Compound	Symmetry	System	Functional	Remark	Result	observed
Zn3STe2	P-3m1	-	r²SCAN+D3(BJ)	doubtful: it includes the strain energy of another functional's geometry	E_form -0.34 eV atom⁻¹	-
HP-Bi2O3	-	biaxially strained by +1.6% in the (0001) plane	evGW@r²SCAN	-	theoretical smallest valence-to-conduction band gap at the same k-point 2.612 eV	unstrained Bi2O3 (β, tetragonal, P-421c): band gap 2.58 eV
Al4CuIr	P4/mcc	-	rev-vdW-DF2	-	V/N 15.7 Å³ per atom	-
VTi3CN3	P4mm	-	PET-MAD-S 1.6 (machine-learned potential)	-	V/N 9.5 Å³ per atom	-
W2SnS3Se3	Cm	-	SCAN+rVV10	-	directionally averaged hole effective mass (harmonic mean) 0.817 m₀	-
Pt3Mo5	Cmmm	lattice fixed to that of Nb5Pt3	r²SCAN+SOC	-	theoretical electronic band gap 0.00 eV	-
Ti4NiPd	Cmmm	on the lattice of Ti4PdAu	DFT-PBEsol	-	lowest Γ-point phonon frequency excluding acoustic modes (imaginary reported as negative) -47.75 cm^-1	-
ZnMnIn2F6	Fm-3m	biaxially strained by +2% in the (110) plane, cell otherwise fixed	hybrid DFT (HSE06)	-	lowest Γ-point phonon frequency excluding acoustic modes (imaginary reported as negative) -33.64 cm^-1	-
Cr2O	P-3m1	-	HISS	not the ground state; doubtful	V/N 9.3 Å³ per atom	-
TiCu4Te2S2	Fmm2	-	r²SCAN+SOC	-	electron effective mass 0.64 m₀	-
Ba3Ca3Bi2SbH3	R32	at 2 GPa	HSE03	-	lowest Γ-point phonon frequency excluding acoustic modes (imaginary reported as negative) 42.48 cm^-1	-
Nb2InLuO8	Cm	-	r²SCAN+D3(BJ)-ATM	-	electron effective mass 1.46 m₀	-
Sc2SiGeO7	Cm	biaxially strained by -2.25% in the (001) plane, cell otherwise fixed	rigid-ion Morse (force field)	-	strain energy Es 14.52 meV atom⁻¹; average in-plane stress (tensile positive) -9.009 GPa	-
Bi2Sr2S5	C2/m	-	DFT (r2SCAN)	-	ε(0) 51.7	-
MoCs2OF5	I4mm	biaxially strained by -2.4% in the (001) plane	DFT (LDA)	-	V/N 17.9 Å³ per atom	-
AuNaK2O	P4/mmm	-	WC	-	directionally averaged hole effective mass (harmonic mean) 1.589 m₀	-